Simulation summary

Task: estimate the harmonic transition-state theory on rev-vdW-DF2 result for the splitting of surface-bound PF into surface-bound F and P atoms on (10-11)-oriented, Si-terminated hexagonal MoSi2 (remark: this method missed its lab check on barriers).
Answer: log10 of the forward rate constant in s⁻¹ (200 °C) 8.3, log10 of the forward rate constant in s⁻¹ (300 °C) 9.1, log10 of the forward rate constant in s⁻¹ (400 °C) 9.7 and log10 of the backward rate constant in s⁻¹ (300 °C, per site at unit coverages) -2.7

Q: What does harmonic transition-state theory on r²SCAN+rVV10//rev-vdW-DF2 give for the reaction TiI4* + AlH3* → AlH3I* + TiI3* on Al-terminated γ-TiAl(110) (remark: the same calculation in rev-vdW-DF2 missed its lab check on barriers; the energy of spin polarization is rev-vdW-DF2's; an adsorbed state has a lower form, perhaps behind a barrier; only an estimate, as no saddle converged; the slab's lower magnetic state isn't used; further bonds break past the saddle)?
A: The log10 of the forward rate constant in s⁻¹ (200 °C, per site at unit coverages) is 12.2, the log10 of the forward rate constant in s⁻¹ (300 °C, per site at unit coverages) is 12.1 and the log10 of the forward rate constant in s⁻¹ (400 °C, per site at unit coverages) is 12.0.

Q: What does harmonic transition-state theory on optB88-vdW//rev-vdW-DF2 give for Rh(PF3)4(ads) → Rh(PF3)3(ads) + PF3(ads) on Rh(111) (remark: the same calculation in rev-vdW-DF2 missed its lab check on barriers)?
A: The log10 of the forward rate constant in s⁻¹ (200 °C) is 11.6, the log10 of the forward rate constant in s⁻¹ (300 °C) is 11.8 and the log10 of the forward rate constant in s⁻¹ (400 °C) is 11.9.

Task: estimate the harmonic transition-state theory on rev-vdW-DF2 result for Al(N(CH3)2)2(acac)* → Al(N(CH3)2)(acac)* + N(CH3)2* on the Al/Sc-terminated Al3Sc(111) surface (acac: acetylacetonate) (remark: this method missed its lab check on barriers).
Answer: log10 of the forward rate constant in s⁻¹ (200 °C) 3.8, log10 of the forward rate constant in s⁻¹ (300 °C) 5.5, log10 of the forward rate constant in s⁻¹ (400 °C) 6.7, log10 of the backward rate constant in s⁻¹ (300 °C, per site at unit coverages) 4.4 and log10 of the reaction probability per collision from the gas (300 °C) 0.0

Q: What does harmonic transition-state theory on optB88-vdW//rev-vdW-DF2 give for the step in which adsorbed (CH3)2NNH2 and adsorbed O react to give adsorbed CH3N(CH2)NH2 and adsorbed OH on Ru(0001) (remark: the same calculation in rev-vdW-DF2 missed its lab check on barriers)?
A: The log10 of the forward rate constant in s⁻¹ (200 °C, per site at unit coverages) is -1.8, the log10 of the forward rate constant in s⁻¹ (300 °C, per site at unit coverages) is 0.7, the log10 of the forward rate constant in s⁻¹ (400 °C, per site at unit coverages) is 2.4 and the log10 of the backward rate constant in s⁻¹ (300 °C, per site at unit coverages) is 3.1.

Task: estimate the harmonic transition-state theory on optB88-vdW//rev-vdW-DF2 result for HCO(ads) → CO(ads) + H(ads) on Si-terminated RhSi(011) (MnP type, axes b < a < c) (remark: the same calculation in rev-vdW-DF2 missed its lab check on barriers).
Answer: log10 of the forward rate constant in s⁻¹ (200 °C) 6.6, log10 of the forward rate constant in s⁻¹ (300 °C) 7.9, log10 of the forward rate constant in s⁻¹ (400 °C) 8.8 and log10 of the backward rate constant in s⁻¹ (300 °C, per site at unit coverages) 3.9

Q: What does harmonic transition-state theory on r²SCAN+rVV10//rev-vdW-DF2 give for the reaction Ni(CO)4* → Ni(CO)3* + CO* on Al/Ni-terminated NiAl(110) precovered with 2.1 C2H5 per nm² (surface cell area 0.94 nm²) (remark: the same calculation in rev-vdW-DF2 missed its lab check on clean surfaces' barriers; an adsorbed state may be short-lived; no saddle was found on the path; may be too fast, as any rise to the separated fragments isn't counted)?
A: The log10 of the forward rate constant in s⁻¹ (200 °C) is 13.0, the log10 of the forward rate constant in s⁻¹ (300 °C) is 13.1 and the log10 of the forward rate constant in s⁻¹ (400 °C) is 13.1.

Q: What does harmonic transition-state theory on optB88-vdW//rev-vdW-DF2 give for the reaction HCOO* → CO2* + H* on Cu(111) (remark: the same calculation in rev-vdW-DF2 missed its lab check on barriers)?
A: The log10 of the forward rate constant in s⁻¹ (200 °C) is 3.0, the log10 of the forward rate constant in s⁻¹ (300 °C) is 4.9, the log10 of the forward rate constant in s⁻¹ (400 °C) is 6.2 and the log10 of the backward rate constant in s⁻¹ (300 °C, per site at unit coverages) is 4.6.

Task: estimate the harmonic transition-state theory on RPBE//rev-vdW-DF2 result for the step in which adsorbed CHCHCHCHCCHO and adsorbed O react to give adsorbed CCHCHCHCCHO and adsorbed OH on Ir(211) (remark: a much lower path may exist).
Answer: log10 of the forward rate constant in s⁻¹ (200 °C, per site at unit coverages) -9.8, log10 of the forward rate constant in s⁻¹ (300 °C, per site at unit coverages) -5.7, log10 of the forward rate constant in s⁻¹ (400 °C, per site at unit coverages) -2.8 and log10 of the backward rate constant in s⁻¹ (300 °C, per site at unit coverages) -1.7

Task: estimate the harmonic transition-state theory on rev-vdW-DF2 result for the reaction IrCl(CO)3* + SiH3* → Ir(CO)3* + SiH3Cl* on Si-terminated IrSi(011) (axes b < a < c) (remark: this method missed its lab check on barriers; only an estimate, as no saddle converged; further bonds break past the saddle).
Answer: log10 of the forward rate constant in s⁻¹ (200 °C, per site at unit coverages) 2.4, log10 of the forward rate constant in s⁻¹ (300 °C, per site at unit coverages) 4.2, log10 of the forward rate constant in s⁻¹ (400 °C, per site at unit coverages) 5.4 and log10 of the backward rate constant in s⁻¹ (300 °C, per site at unit coverages) 10.4

Task: estimate the harmonic transition-state theory on optB88-vdW//rev-vdW-DF2 result for the reaction PtF6* + Si* → PtF5* + SiF* on Si-terminated PtSi(011) (axes b < a < c) (remark: the same calculation in rev-vdW-DF2 missed its lab check on barriers; the surface itself rearranges; DFT didn't follow the whole path).
Answer: log10 of the forward rate constant in s⁻¹ (200 °C, per site at unit coverages) 5.0, log10 of the forward rate constant in s⁻¹ (300 °C, per site at unit coverages) 6.3, log10 of the forward rate constant in s⁻¹ (400 °C, per site at unit coverages) 7.2 and log10 of the backward rate constant in s⁻¹ (300 °C, per site at unit coverages) -13.8

Q: What does harmonic transition-state theory on RPBE//rev-vdW-DF2 give for the bond-breaking step MoCl5* → MoCl4* + Cl* on silicon-precovered molybdenum (110), 10.7 Si nm⁻² (surface cell area 1.12 nm²) (remark: an adsorbed state may be short-lived; it may split as it lands; no saddle, as the path falls straight to the products; may be too fast, as any rise to the separated fragments isn't counted)?
A: The log10 of the forward rate constant in s⁻¹ (200 °C) is 10.7, the log10 of the forward rate constant in s⁻¹ (300 °C) is 10.9 and the log10 of the forward rate constant in s⁻¹ (400 °C) is 11.1.

Task: estimate the harmonic transition-state theory on r²SCAN+rVV10//rev-vdW-DF2 result for breakdown of CHCCHCHC already adsorbed on Al-terminated θ-CuAl2(001) into co-products CCHCHC* and CH* (remark: the same calculation in rev-vdW-DF2 missed its lab check on barriers; the surface itself rearranges).
Answer: log10 of the forward rate constant in s⁻¹ (200 °C) -4.1, log10 of the forward rate constant in s⁻¹ (300 °C) -1.1, log10 of the forward rate constant in s⁻¹ (400 °C) 1.0 and log10 of the backward rate constant in s⁻¹ (300 °C, per site at unit coverages) 2.7

Task: estimate the harmonic transition-state theory on optB88-vdW//rev-vdW-DF2 result for Al(CH3CH(CH2)CH3)3Cl* → Al(CH3CH(CH2)CH3)2Cl* + CH3CH(CH2)CH3* on the Al/Rh-terminated RhAl(110) surface (remark: the same calculation in rev-vdW-DF2 missed its lab check on barriers).
Answer: log10 of the forward rate constant in s⁻¹ (200 °C) 9.2, log10 of the forward rate constant in s⁻¹ (300 °C) 9.9 and log10 of the forward rate constant in s⁻¹ (400 °C) 10.4

Q: What does harmonic transition-state theory on optB88-vdW//rev-vdW-DF2 give for the decomposition of surface-bound SiH3SiH to surface-bound SiH3 and SiH on silicon-terminated tetragonal WSi2(112) (remark: the same calculation in rev-vdW-DF2 missed its lab check on barriers)?
A: The log10 of the forward rate constant in s⁻¹ (200 °C) is 5.6, the log10 of the forward rate constant in s⁻¹ (300 °C) is 6.8, the log10 of the forward rate constant in s⁻¹ (400 °C) is 7.7 and the log10 of the backward rate constant in s⁻¹ (300 °C, per site at unit coverages) is 4.3.

Q: What does harmonic transition-state theory on rev-vdW-DF2 give for the reaction CH3CH(CH3)NCH* → CH3C(CH3)NCH* + H* on Si-terminated CoSi2(111) (remark: this method missed its lab check on barriers)?
A: The log10 of the forward rate constant in s⁻¹ (200 °C) is 2.9, the log10 of the forward rate constant in s⁻¹ (300 °C) is 4.6, the log10 of the forward rate constant in s⁻¹ (400 °C) is 5.8 and the log10 of the backward rate constant in s⁻¹ (300 °C, per site at unit coverages) is 6.0.

Q: What does harmonic transition-state theory on r²SCAN+rVV10//rev-vdW-DF2 give for CH3(ads) → CH2(ads) + H(ads) on the Ni(111) surface (remark: the same calculation in rev-vdW-DF2 missed its lab check on barriers)?
A: The log10 of the forward rate constant in s⁻¹ (200 °C) is 6.5, the log10 of the forward rate constant in s⁻¹ (300 °C) is 7.7, the log10 of the forward rate constant in s⁻¹ (400 °C) is 8.6 and the log10 of the backward rate constant in s⁻¹ (300 °C, per site at unit coverages) is 8.1.

Task: estimate the harmonic transition-state theory on rev-vdW-DF2 result for the formation of Mo(NH2)(CO)2* and CO* from Mo(NH2)(CO)3* on the Mo/N-terminated (001) facet of β-phase Mo2N (remark: this method missed its lab check on barriers).
Answer: log10 of the forward rate constant in s⁻¹ (200 °C) 9.6, log10 of the forward rate constant in s⁻¹ (300 °C) 10.1 and log10 of the forward rate constant in s⁻¹ (400 °C) 10.5

Task: estimate the harmonic transition-state theory on RPBE//rev-vdW-DF2 result for HI* + O* → OH* + I* on the mixed aluminum–iridium-terminated (110) surface of IrAl.
Answer: log10 of the forward rate constant in s⁻¹ (200 °C, per site at unit coverages) 12.9, log10 of the forward rate constant in s⁻¹ (300 °C, per site at unit coverages) 12.9, log10 of the forward rate constant in s⁻¹ (400 °C, per site at unit coverages) 12.8 and log10 of the backward rate constant in s⁻¹ (300 °C, per site at unit coverages) 2.2

Task: estimate the harmonic transition-state theory on r²SCAN+rVV10//rev-vdW-DF2 result for TaF4* → TaF3* + F* on the Si-terminated TaSi2(10-12) surface (remark: the same calculation in rev-vdW-DF2 missed its lab check on barriers; the barrier may be far too high, as the path may not begin at the reactant's lowest pose).
Answer: log10 of the forward rate constant in s⁻¹ (200 °C) 4.4, log10 of the forward rate constant in s⁻¹ (300 °C) 5.8, log10 of the forward rate constant in s⁻¹ (400 °C) 6.8 and log10 of the backward rate constant in s⁻¹ (300 °C, per site at unit coverages) 8.4

Q: What does harmonic transition-state theory on optB88-vdW//rev-vdW-DF2 give for the reaction HBr* → Br* + H* on Si-terminated C54-TiSi2(111) precovered with 18.4 Si per nm² (surface cell area 1.36 nm²) (remark: the same calculation in rev-vdW-DF2 missed its lab check on clean surfaces' barriers; the surface itself rearranges; the layer rearranges into a lower form than its reference; an adsorbed state may be short-lived; the layer is metastable; a lower path, on which other bonds change too, may exist)?
A: The log10 of the forward rate constant in s⁻¹ (200 °C) is 6.8, the log10 of the forward rate constant in s⁻¹ (300 °C) is 7.7, the log10 of the forward rate constant in s⁻¹ (400 °C) is 8.3 and the log10 of the backward rate constant in s⁻¹ (300 °C, per site at unit coverages) is -12.4.

Task: estimate the harmonic transition-state theory on rev-vdW-DF2 result for the reaction Ta((CH3)3CN)(N(CH3)2)2(NH)* → Ta((CH3)3CN)(HN(CH3)2)(N(CH3)2)N* on N-terminated ε-TaN(10-11) (remark: this method missed its lab check on barriers).
Answer: log10 of the forward rate constant in s⁻¹ (200 °C) 2.9, log10 of the forward rate constant in s⁻¹ (300 °C) 4.7, log10 of the forward rate constant in s⁻¹ (400 °C) 6.0 and log10 of the backward rate constant in s⁻¹ (300 °C) 4.7

Task: estimate the harmonic transition-state theory on rev-vdW-DF2 result for the reaction BC* → B* + C* on Ni-terminated δ-Ni2Si(100) (axes b < a < c) (remark: this method missed its lab check on barriers).
Answer: log10 of the forward rate constant in s⁻¹ (200 °C) -0.5, log10 of the forward rate constant in s⁻¹ (300 °C) 1.9, log10 of the forward rate constant in s⁻¹ (400 °C) 3.6 and log10 of the backward rate constant in s⁻¹ (300 °C, per site at unit coverages) 7.3

Q: What does harmonic transition-state theory on optB88-vdW//rev-vdW-DF2 give for decomposition of surface-bound SiF2I2 to SiF2I* and I* on Ru/Si-terminated CsCl-type RuSi (110) (remark: the same calculation in rev-vdW-DF2 missed its lab check on barriers; an adsorbed state has a lower form, perhaps behind a barrier; it probably has a faster way to split)?
A: The log10 of the forward rate constant in s⁻¹ (200 °C) is 11.8, the log10 of the forward rate constant in s⁻¹ (300 °C) is 12.1 and the log10 of the forward rate constant in s⁻¹ (400 °C) is 12.3.

Task: estimate the harmonic transition-state theory on RPBE//rev-vdW-DF2 result for the reaction SiH2* → SiH* + H* on Si-terminated TiSi(210) (axes b < c < a).
Answer: log10 of the forward rate constant in s⁻¹ (200 °C) 7.5, log10 of the forward rate constant in s⁻¹ (300 °C) 8.6, log10 of the forward rate constant in s⁻¹ (400 °C) 9.3 and log10 of the backward rate constant in s⁻¹ (300 °C, per site at unit coverages) 11.1

Q: What does harmonic transition-state theory on RPBE//rev-vdW-DF2 give for the reaction AlBr2I* → AlBrI* + Br* on Al-terminated Al3Ti(110)?
A: The log10 of the forward rate constant in s⁻¹ (200 °C) is 11.6, the log10 of the forward rate constant in s⁻¹ (300 °C) is 11.8, the log10 of the forward rate constant in s⁻¹ (400 °C) is 11.9, the log10 of the backward rate constant in s⁻¹ (300 °C, per site at unit coverages) is 11.1 and the log10 of the reaction probability per collision from the gas (300 °C) is 0.0.

Q: What does harmonic transition-state theory on optB88-vdW//rev-vdW-DF2 give for the reaction SiHI2* → SiHI* + I* on Si-terminated NiSi2(111) (remark: the same calculation in rev-vdW-DF2 missed its lab check on barriers)?
A: The log10 of the forward rate constant in s⁻¹ (200 °C) is 6.3, the log10 of the forward rate constant in s⁻¹ (300 °C) is 7.3, the log10 of the forward rate constant in s⁻¹ (400 °C) is 8.1 and the log10 of the backward rate constant in s⁻¹ (300 °C, per site at unit coverages) is 6.9.

Task: estimate the harmonic transition-state theory on optB88-vdW//rev-vdW-DF2 result for the reaction CH3CC* + O* → CH2CC* + OH* on W(110) (remark: the same calculation in rev-vdW-DF2 missed its lab check on barriers).
Answer: log10 of the forward rate constant in s⁻¹ (200 °C, per site at unit coverages) -5.1, log10 of the forward rate constant in s⁻¹ (300 °C, per site at unit coverages) -2.0, log10 of the forward rate constant in s⁻¹ (400 °C, per site at unit coverages) 0.2 and log10 of the backward rate constant in s⁻¹ (300 °C, per site at unit coverages) 10.5

Q: What does harmonic transition-state theory on RPBE//rev-vdW-DF2 give for the dissociation of adsorbed CO2 into adsorbed CO and O on Ni/Si-terminated NiSi(010) (b < a < c setting)?
A: The log10 of the forward rate constant in s⁻¹ (200 °C) is 7.2, the log10 of the forward rate constant in s⁻¹ (300 °C) is 8.3, the log10 of the forward rate constant in s⁻¹ (400 °C) is 9.1, the log10 of the backward rate constant in s⁻¹ (300 °C, per site at unit coverages) is 1.6 and the log10 of the reaction probability per collision from the gas (300 °C) is -4.5.